Compound	Symmetry	Case	observed	Method	Remark	E_form [eV]
ordered Si0.5Ge0.5	P3m1, trigonal	point defect V_{Ge}^× (site 1 of 6), 36-atom supercell, Si-rich conditions	-	MACE-MPA-0 (machine-learned potential)	-	2.78
Ga2CO	P3m1, trigonal	point defect V_{Ga}^× (next to 3 C and 1 O), 36-atom supercell, elemental reference states	-	GGA-PBE	doubtful: it includes the strain energy of another functional's geometry	4.53
Nb3W2C2N3	P3m1, trigonal	point defect V_{W}^× (site 1 of 2), 40-atom supercell, elemental reference states	-	r2SCAN+rVV10	doubtful: it includes the strain energy of another functional's geometry	5.72
wurtzite silicon carbide	-	point defect V_{Si}^×, 36-atom supercell, Si-rich conditions	-	PBE+D3(BJ)	doubtful: it includes the strain energy of another functional's geometry	7.78
D03 triiron silicide	-	point defect V_{Fe}^× (next to 8 Fe), 32-atom supercell, Fe-rich conditions	-	AM05	doubtful: it includes the strain energy of another functional's geometry	2.06
Ni (nickel)	-	point defect V_{Ni}^×, 27-atom supercell, elemental reference states	Ni (fcc, Fm-3m): vacancy formation energy = 1.79 eV	ADP (force field)	-	1.65
cubic indium germanate	-	point defect V_{O}^× (4-fold site), 44-atom supercell, elemental reference states	-	GGA-PBEsol	-	4.13
LaIrSi3	I4mm	neutral Ir vacancy, 25-atom cell, from the pure elements	-	r²SCAN	-	4.03
cobalt nickel silicide (Co3NiSi8)	I4/mmm, tetragonal	point defect Ni_{i}^×, 24-atom supercell, elemental reference states	-	GGA-PBE	doubtful: it includes the strain energy of another functional's geometry	0.39
AlN (aluminum nitride)	-	point defect Al_{i}^×, 36-atom supercell, Al-rich conditions	-	DFT-LDA	doubtful: it includes the strain energy of another functional's geometry	9.53
t-hafnium oxide	-	point defect V_{Hf}^×, 24-atom supercell, Hf-rich conditions	-	LAK	doubtful: it includes the strain energy of another functional's geometry	16.95
In-Sn compound In5Sn	R32, rhombohedral	point defect V_{In}^× (next to 10 In and 2 Sn), biaxially strained by +2% in the (0001) plane, supercell of 24 atoms, tin-rich	-	SevenNet-l3i5 (machine-learned potential)	-	0.16
Ta6C2N	P312	neutral C vacancy (site 2 of 2), 27-atom cell, from the pure elements	-	PET-OMAD-S (machine-learned potential)	-	2.56
Fe-Pt-Ni compound Fe2Pt3Ni3	Pmm2, orthorhombic	point defect V_{Fe}^× (site 2 of 2), 32-atom supercell, elemental reference states	-	GGA-PBEsol	-	1.49
Al2PAs	P3m1	neutral As vacancy, 36-atom cell, from the pure elements	-	AM05	doubtful: it includes the strain energy of another functional's geometry	3.97
ordered Zr0.5Ti0.5N	R-3m, rhombohedral	point defect Ti_{Zr}^×, 32-atom supercell, elemental reference states	-	GGA-PBEsol	-	0.14